DFT results

Hf5SiBi3 [P63/mcm] was studied in r²SCAN+rVV10, where its net magnetic moment μ equals 0.0 Bohr magnetons per atom. BaGa2Te4 [Cccm] was studied in r2SCAN meta-GGA, where its Debye sound velocity equals 1.80 km s⁻¹, its maximum speed of sound in any direction equals 3.35 km s⁻¹, its min. single-crystal sound speed (all directions) equals 1.40 km s⁻¹, its longitudinal acoustic impedance of the polycrystalline aggregate equals 14.6 MRayl and its amorphous limit of the lattice thermal conductivity at room temperature from the Cahill model equals 0.30 W/mK. SrIn$_2$Cl$_4$ [No. 122] was studied in r2SCAN meta-GGA, where its high-frequency dielectric constant equals 4.36. Within r²SCAN+rVV10, β-lead(II) oxide is found to have a net magnetic moment μ of 0.0 Bohr magnetons per atom. HfTiH$_3$ [No. 67] (element: H) was studied in PET-OMat, harmonic (on a structure that the potential relaxed and DFT didn't), where its frequency of the softest zone-centre optic mode with a machine-learning interatomic potential (negative when imaginary) equals 106 cm^-1, its MLIP highest zone-center phonon frequency without the non-analytical correction equals 1406 cm^-1, its minimum phonon frequency over cell-doubling q-points with a machine-learned interatomic potential (negative values denote imaginary frequencies) equals 69 cm^-1, its MLIP minimum phonon frequency ω$_{min}$ (negative if imaginary, otherwise 0) equals 0 cm^-1, its MLIP maximum phonon frequency equals 1406 cm^-1 and its ⟨ω$_{ph}$⟩ (ML potential) equals 804 cm^-1. GeSbTe$_3$ [No. 148] was studied in r²SCAN+D4, where its net magnetic moment μ equals 0.0 Bohr magnetons per atom. Within r²SCAN+rVV10, sodium tin bromide [No. 9] is found to have a ρ of 3.90 g/cc and a cohesion energy of 3.00 eV atom⁻¹. K$_3$NaV$_2$O$_7$ [No. 12] was studied in r²SCAN+rVV10, where its lowest optical phonon frequency ω$_{opt}$(Γ) equals -64 cm^-1 and its highest phonon frequency at Γ with the non-analytical term correction equals 965 cm^-1. Within r2SCAN meta-GGA, ThO2 [Pnma] is found to have a ρ of 10.64 g/cc, an energy relative to competing phases of 134 meV atom⁻¹ and a cohesion energy of 7.93 eV atom⁻¹. Measurements on ThO2 (cubic, Fm-3m) find a cohesive energy of 7.95 eV per atom (atomization enthalpy at 298 K, thermochemical cycle). Measurements on ThO2 (fluorite, Fm-3m) find a density of 10 g/cm³ (theoretical density). Within HSE06 hybrid DFT, SnGe2O6 [P312] is found to have a formation enthalpy of -1.5 eV atom⁻¹. Li$_2$Ge$_3$ON$_4$ [No. 4] was studied in r²SCAN+rVV10, where its ρ equals 4.65 g/cc, its energy relative to competing phases equals 8 meV atom⁻¹ and its cohesion energy equals 4.59 eV atom⁻¹. ZrSnS$_4$ [No. 164] (gap: HSE06, wavelength: 589, thickness: 500) was studied in r²SCAN+rVV10 with independent particles and HSE06's gap, at 589 nm, where its refractive index at 589 nm (for photon energies below the direct gap) equals 3.11 and its birefringence Δn at 589 nm for a photon energy below the direct gap equals 0.354. Na$_2$AuSb [No. 63] was studied in r²SCAN with spin-orbit coupling, where its E$_{inv}$ (r2SCAN, negative for inverted bands) equals 0.47 eV. Tl$_2$Sn$_2$S$_3$ [No. 15] was studied in r²SCAN+rVV10, where its m$_e$* equals 0.32 m₀. Within r2SCAN meta-GGA, B1 barium telluride is found to have a m$_e$* of 0.39 m₀. RbLiMo$_3$O$_{10}$ [No. 51] was studied in r2SCAN meta-GGA, where its formation enthalpy equals -2.2 eV atom⁻¹.